[DFT (LDA)] hexagonal ScTe [P63/mmc, No. 194], In at the Sc position, site fraction 1/16 (remark: doubtful: it includes the strain energy of another functional's geometry): substitution energy = 2.51 eV
[DFT-r2SCAN] trigonal Co2In3 [P-3m1, No. 164], Fe at the Co position, site fraction 1/12 (remark: doubtful: the cells may differ in a second way, such as a distortion that only some of them made, so their differences needn't come from the stated change): substitution energy = -0.51 eV
[DFT-PBEsol] tetragonal NbRu2Zr [P4/mmm, No. 123], Ti at the Zr position, site fraction 1/8: substitution energy = -0.14 eV
[PET-OMat-S (machine-learned potential)] orthorhombic Ba2GaIn3Mg4 [C222, No. 21], Sn at the In position (4-fold site), site fraction 1/9: substitution energy = -0.44 eV
[r²SCAN+SOC] orthorhombic CaS4Sn3 [Cmmm, No. 65], P at the S position (next to 2 Ca and 4 Sn), site fraction 1/16 (remark: doubtful: it includes the strain energy of another functional's geometry): substitution energy = 1.36 eV
[DFT-HSE06] monoclinic CdCsInP2 [C2/m, No. 12], S at the P position (3-fold site), site fraction 1/12: substitution energy = -0.48 eV
[r²SCAN+rVV10] MgZn2O3 [P3m1], Ga substituting for Zn (site 4 of 4), 1 in 16 (remark: doubtful): substitution energy = 0.06 eV
[rVV10] Bi3SbS3Te3 [Cm], P substituting for S (next to 3 Bi), 1 in 9: substitution energy = 1.66 eV
[DFT-r2SCAN] rhombohedral Bi2Rh3S2 [R-3m, No. 166], Al at the Rh position, site fraction 1/12: substitution energy = 0.14 eV
[DFT-HSE06] trigonal AtLaNiO6 [P312, No. 149], Ba at the La position, site fraction 1/6 (remark: doubtful: it includes the strain energy of another functional's geometry): substitution energy = 3.30 eV
[r²SCAN+rVV10] monoclinic Al5InSb6 [Pm, No. 6], Ge at the Sb position (site 6 of 6), site fraction 1/12 (remark: doubtful: it includes the strain energy of another functional's geometry): substitution energy = 1.02 eV
[DFT-PBEsol] triclinic B2S5Sr2 [P1, No. 1], Ag at the Sr position (8-fold site), site fraction 1/8: substitution energy = 5.15 eV
[DFT-PBEsol] tetragonal Hf2Si [I4/mcm, No. 140], In at the Si position, site fraction 1/8: substitution energy = 2.52 eV
[DFT-r2SCAN] InGaPSb [Cm], Pb substituting for In (next to 1 P and 3 Sb), 1 in 9: substitution energy = 1.38 eV
[MS1] monoclinic ordered Ge0.125Si0.875 [C2/m, No. 12], Sb at the Ge position, site fraction 1/6 (remark: doubtful: it includes the strain energy of another functional's geometry): substitution energy = 1.34 eV
[DFT-HSE06] tetragonal ordered Mg1.5Zn0.5Au [P4/mmm, No. 123], Pt at the Au position, site fraction 1/16: substitution energy = -0.80 eV
[DFT-r2SCAN] Mn2CoAl [F-43m], Re substituting for Co, 1 in 8 (remark: doubtful): substitution energy = 0.42 eV
[r²SCAN+D3(BJ)-ATM] monoclinic ordered HfS0.5Se1.5 [P2/m, No. 10], P at the S position, site fraction 1/4: substitution energy = 2.74 eV
[PET-MAD-S 1.6 (machine-learned potential)] trigonal Cu8In3Mg [P3m1, No. 156], Ge at the In position (next to 12 Cu, 3 In and 1 Mg), site fraction 1/9: substitution energy = 0.71 eV
[DFT-PBEsol] tetragonal AgIn3P2Te2 [P-4m2, No. 115], Pb at the In position (next to 2 P and 2 Te), site fraction 1/12: substitution energy = 1.07 eV
[DFT-r2SCAN] trigonal Cu2GaInO4 [P-3m1, No. 164], Ge at the Ga position, site fraction 1/4: substitution energy = 2.24 eV
[DFT-HSE06] Ba3InSe4Br [Fmmm], Cl substituting for Br, 1 in 4: substitution energy = -0.39 eV
[r²SCAN+rVV10] monoclinic BiO3Y [C2/c, No. 15], Ge at the Bi position, site fraction 1/8 (remark: doubtful: it includes the strain energy of another functional's geometry): substitution energy = 0.55 eV
[DFT-HSE06] tetragonal Al3NbPd2 [P4/mmm, No. 123], Mn at the Nb position, site fraction 1/4 (remark: doubtful: it includes the strain energy of another functional's geometry): substitution energy = 0.63 eV
[MACE-MPA-0 (machine-learned potential)] hexagonal Ca6PdSb2 [P-62m, No. 189], P at the Sb position, site fraction 1/6: substitution energy = 0.14 eV
[DFT-PBEsol] triclinic GeSi11Sn2 [P1, No. 1], As at the Sn position (next to 2 Si and 2 Sn), site fraction 1/4: substitution energy = -0.20 eV
[DFT-HSE06] monoclinic Be3Cd2Se7Zn2 [Cm, No. 8], Te at the Se position (site 2 of 7), site fraction 1/21 (remark: doubtful: it includes the strain energy of another functional's geometry): substitution energy = 0.50 eV
[DFT-r2SCAN] ZrNbCo4 [F-43m], W substituting for Zr, 1 in 4: substitution energy = 0.51 eV
[DFT-PBEsol] tetragonal InPt4Sr2Zn3 [P-4m2, No. 115], Sn at the In position, site fraction 1/4: substitution energy = -0.23 eV
[r²SCAN+D3(BJ)-ATM] LaYAg2 [Fm-3m], Li substituting for Ag, 1 in 16: substitution energy = 0.64 eV
[r²SCAN+D3(BJ)-ATM] Cu2ZnSiS4 [Pmn21], Sb substituting for Si, 1 in 4: substitution energy = 2.71 eV
[DFT-HSE06] trigonal Ge2Se2SnTe [P3m1, No. 156], Bi at the Ge position (site 2 of 4), site fraction 1/12 (remark: doubtful: it includes the strain energy of another functional's geometry): substitution energy = 0.47 eV